Simulation summary

| Crystal | Theory | Remark | log10 of the forward rate coefficient in s⁻¹ at 200 °C | log10 of the forward rate coefficient in s⁻¹ at 300 °C | log10 of the forward rate coefficient in s⁻¹ at 400 °C | 300 °C reverse rate constant per site at unit coverages, log10(k/s⁻¹) |
|---|---|---|---|---|---|---|
| CHCCHCC(a) → CCCHCC(a) + H(a) on RhAl(110)-Al/Rh | harmonic transition-state theory on r2SCAN+rVV10//rev-vdW-DF2 | the same calculation in rev-vdW-DF2 missed its lab check on barriers | 3.0 | 4.8 | 6.1 | 6.0 |
| reaction cyclo[CH2CH2CHCHCH]* → CpH* + H* on Al-terminated γ-TiAl(110) | harmonic transition-state theory on optB88-vdW//rev-vdW-DF2 | the same calculation in rev-vdW-DF2 missed its lab check on barriers | 4.2 | 5.8 | 6.9 | 4.9 |